{"formula": "In3Te4", "sg": "R-3m, rhombohedral", "xc": "r2SCAN+D3(BJ)", "mean atomic volume [Å³/atom]": 31.0}
{"formula": "delafossite GaAgO2", "sg": "R-3m, rhombohedral", "case": "-3% uniaxial strain along [0001], other dimensions held", "xc": "PET-MAD-S 1.6 (machine-learned potential)", "energy relative to the unstrained structure [meV/atom]": 14.83, "σ (uniaxial, tension positive) [GPa]": -13.73}
{"formula": "InAgZr2", "sg": "Pmmm, orthorhombic", "xc": "HSE06", "remark": "without LO-TO splitting", "highest-frequency Γ mode without LO–TO splitting [cm⁻¹]": 214}
{"formula": "ZrSn2S3Se3", "sg": "P3m1", "case": "+1% biaxial strain in the (0001) plane", "xc": "rVV10", "energy relative to the unstrained structure [meV/atom]": 1.919, "mean in-plane stress σ∥ (positive = tensile) [GPa]": 1.200}